DFT results

Compound & Space group & Method & Result \\
\hline
Sr5Rh2Bi & I4/mcm & r2SCAN & interband ε2 (3 eV) 10; interband ε2 (5 eV) 3.6 \\
Au2PdGa & P4/mmm & r2SCAN & interband ε2 (3 eV) 16; interband ε2 (5 eV) 6.6 \\
Sr2AuSb2 & C2/m & r2SCAN+rVV10 & interband ε2 (3 eV) 12; interband ε2 (5 eV) 6.5 \\
tetragonal Al$_{3}$Au$_{4}$MgCa$_{2}$ & P-4m2 & r2SCAN & interband ε2 (3 eV) 4.0; interband ε2 (5 eV) 5.4 \\
rhombohedral Zr$_{2}$HfYN$_{4}$ & R3m & r2SCAN & interband ε2 (0.5 eV) 14; interband ε2 (0.75 eV) 47; interband ε2 (1 eV) 14; interband ε2 (1.25 eV) 6.5; interband ε2 (1.5 eV) 3.5; interband ε2 (2 eV) 1.2 \\
hexagonal ordered TiSb$_{0.5}$P$_{0.5}$ & P6$_{3}$/mmc & r2SCAN & interband ε2 (0.5 eV) 55; interband ε2 (0.75 eV) 44; interband ε2 (1 eV) 35; interband ε2 (1.25 eV) 26; interband ε2 (1.5 eV) 22; interband ε2 (2 eV) 14 \\
tetragonal NbScBiO$_{6}$ & P4$_{2}$nm & r2SCAN & interband ε2 (0.5 eV) 11; interband ε2 (0.75 eV) 3.0; interband ε2 (1 eV) 0.18; interband ε2 (1.25 eV) 0.07; interband ε2 (1.5 eV) 0.37; interband ε2 (2 eV) 3.3 \\
tetragonal RuMoLaP$_{2}$ & I-4m2 & r2SCAN & interband ε2 (0.5 eV) 56; interband ε2 (0.75 eV) 35; interband ε2 (1 eV) 18; interband ε2 (1.25 eV) 15; interband ε2 (1.5 eV) 15; interband ε2 (2 eV) 16 \\
tetragonal InPt$_{6}$Mg & P4/mmm & r2SCAN & interband ε2 (0.5 eV) 49; interband ε2 (0.75 eV) 36; interband ε2 (1 eV) 32; interband ε2 (1.25 eV) 30; interband ε2 (1.5 eV) 32; interband ε2 (2 eV) 33 \\
Ca3YAl8 & P3m1 & r2SCAN & interband ε2 (0.5 eV) 109; interband ε2 (0.75 eV) 60; interband ε2 (1 eV) 33; interband ε2 (1.25 eV) 24; interband ε2 (1.5 eV) 19; interband ε2 (2 eV) 20 \\
monoclinic Ru$_{2}$Y$_{2}$Si & C2/c & r2SCAN & interband ε2 (0.5 eV) 43; interband ε2 (0.75 eV) 46; interband ε2 (1 eV) 39; interband ε2 (1.25 eV) 30; interband ε2 (1.5 eV) 25; interband ε2 (2 eV) 21 \\
cubic ZnCuZrMg & F-43m & r2SCAN & interband ε2 (0.5 eV) 3.3; interband ε2 (0.75 eV) 11; interband ε2 (1 eV) 22; interband ε2 (1.25 eV) 30; interband ε2 (1.5 eV) 24; interband ε2 (2 eV) 15 \\
orthorhombic AlAu$_{2}$Mg$_{8}$ & Imm2 & r2SCAN & interband ε2 (3 eV) 9.1; interband ε2 (5 eV) 1.9 \\
NiAs-type CoSe & - & r2SCAN & interband ε2 (3 eV) 5.0; interband ε2 (5 eV) 5.8 \\
TaWSi & Pnma & r2SCAN & interband ε2 (3 eV) 18; interband ε2 (5 eV) 12 \\
tetragonal Mn$_{2}$Nd$_{2}$BaO$_{7}$ & I4/mmm & r2SCAN+U & interband ε2 (0.5 eV) 3.8; interband ε2 (0.75 eV) 3.5; interband ε2 (1 eV) 2.1; interband ε2 (1.25 eV) 7.1; interband ε2 (1.5 eV) 5.2; interband ε2 (2 eV) 2.4 \\
orthorhombic PrSi & Pnma & r2SCAN & interband ε2 (0.5 eV) 26; interband ε2 (0.75 eV) 20; interband ε2 (1 eV) 16; interband ε2 (1.25 eV) 15; interband ε2 (1.5 eV) 19; interband ε2 (2 eV) 15 \\
Ca3YIn12 & P4/mmm & r2SCAN & interband ε2 (3 eV) 5.8; interband ε2 (5 eV) 5.6 \\
monoclinic MgYbF$_{4}$ & C2/c & r2SCAN & interband ε2 (3 eV) 0.55; interband ε2 (5 eV) 0.50 \\
tetragonal InTaTi$_{2}$ & P4/mmm & r2SCAN & interband ε2 (3 eV) 14; interband ε2 (5 eV) 12 \\
SrRhPdBi2 & P21/m & r2SCAN+rVV10 & interband ε2 (3 eV) 7.3; interband ε2 (5 eV) 7.7 \\
monoclinic Cu$_{2}$As$_{2}$Se$_{5}$ & C2/m & r2SCAN+rVV10 & interband ε2 (3 eV) 7.4; interband ε2 (5 eV) 7.5 \\
orthorhombic SnSc$_{4}$GeC & Cmcm & r2SCAN & interband ε2 (3 eV) 12; interband ε2 (5 eV) 9.1 \\
tetragonal La$_{2}$SrGeN & P4/mmm & r2SCAN+rVV10 & interband ε2 (3 eV) 12; interband ε2 (5 eV) 6.5 \\
trigonal Yb$_{3}$P$_{2}$S$_{8}$ & P-3m1 & r2SCAN+rVV10 & interband ε2 (0.5 eV) 7.8; interband ε2 (0.75 eV) 5.1; interband ε2 (1 eV) 4.1; interband ε2 (1.25 eV) 1.0; interband ε2 (1.5 eV) 0.61; interband ε2 (2 eV) 1.7 \\
hexagonal Al$_{12}$Rh$_{4}$Ca$_{3}$ & P6$_{3}$/mmc & r2SCAN & interband ε2 (3 eV) 19; interband ε2 (5 eV) 9.4 \\
YRh2Sn & Fm-3m & r2SCAN & interband ε2 (3 eV) 15; interband ε2 (5 eV) 10 \\
hexagonal Ni$_{5}$Ca & P6/mmm & r2SCAN & interband ε2 (3 eV) 11; interband ε2 (5 eV) 5.1 \\
orthorhombic Ir$_{5}$Ti$_{3}$ & Cmmm & r2SCAN & interband ε2 (0.5 eV) 41; interband ε2 (0.75 eV) 29; interband ε2 (1 eV) 34; interband ε2 (1.25 eV) 37; interband ε2 (1.5 eV) 32; interband ε2 (2 eV) 31 \\
Ti8CuAg3 & P4/mmm & r2SCAN & interband ε2 (0.5 eV) 44; interband ε2 (0.75 eV) 40; interband ε2 (1 eV) 34; interband ε2 (1.25 eV) 32; interband ε2 (1.5 eV) 33; interband ε2 (2 eV) 28 \\
PtZnIn & F-43m & r2SCAN & interband ε2 (0.5 eV) 10; interband ε2 (0.75 eV) 30; interband ε2 (1 eV) 32; interband ε2 (1.25 eV) 31; interband ε2 (1.5 eV) 21; interband ε2 (2 eV) 6.2 \\
rhombohedral GaCu$_{2}$Ba$_{2}$ & R-3m & r2SCAN+rVV10 & interband ε2 (3 eV) 5.9; interband ε2 (5 eV) 3.7 \\